Mo2Co5Rh (space group Amm2), +3% equibiaxial strain in (010), other strain components zero / DFT-PBEsol / net moment 0.25 μB per atom
V4Cu5O12 (space group C2/c) / DFT (LDA) / net moment 0.05 μB per atom
K2BaIrO4 (space group I-4m2), +2% equibiaxial strain in (001) / DFT (LDA) / net moment 0.00 μB per atom
ScVTa2O8 (space group P2), -3% equibiaxial strain in (001) / r2SCAN+SOC / net moment 0.17 μB per atom
Ni2AgPt4 (space group Imm2) / DFT-r2SCAN / net moment 0.43 μB per atom
Ca2CrO3I (space group P4/nmm), constrained to the Ca2CrO3Br lattice / r2SCAN+rVV10 / net moment 0.43 μB per atom
Lu2IrCo (space group P4/mmm), P = 5 GPa / vdW-DF-cx / net moment 0.08 μB per atom
BeFe2Si (space group Fm-3m), constrained to the CoFe2Si lattice / PBEsol+SOC / net moment 0.30 μB per atom